Formula & Symmetry & System & Theory & Result & experiment \\
\hline
Li$_{2}$SiTe$_{3}$ & Imm2 & - & r2SCAN & conduction-band effective mass 0.32 m₀ & - \\
Sr$_{3}$Al$_{2}$O$_{6}$ (tristrontium aluminate) & I4/mmm & - & revPBE0 & theoretical electronic band gap 4.41 eV & Sr3Al2O6 (Pa-3): band gap 6.3 eV \\
TaNbC2 & P-6m2 & at 20 GPa & SCAN & average volume per atom 10.4 A^3/atom & - \\
LiPt$_{4}$PdSb & P4/mmm & - & PET-MAD-S 1.6 (machine-learned potential) & average volume per atom 16.5 A^3/atom & - \\
NbMoAs$_{4}$ & P2/m & applied [010]–[001] shear of +2.25% & HSE12s & DOS near E$_{F}$ (about ±0.4 eV) 0.246 states/eV per atom; strain energy per atom 3.420 meV atom⁻¹; stress in shear 2.865 GPa & - \\
Co$_{2}$NiGa & P4/mmm & ++−− spin pattern & r2SCAN & DOS near E$_{F}$ (about ±0.4 eV) 0.880 states/eV per atom; maximum local spin moment 1.741 μB; energy relative to the state initialized with parallel spins 84.94 meV per Co atom & - \\
RhSn$_{4}$ & P3$_{1}$21 & external pressure of 1 GPa & r2SCAN & DOS near E$_{F}$ (about ±0.4 eV) 0.282 states/eV per atom & - \\
RuCo$_{2}$Ni & Cm & - & PET-OMat-S (machine-learned potential) & bulk elastic modulus 172 GPa & - \\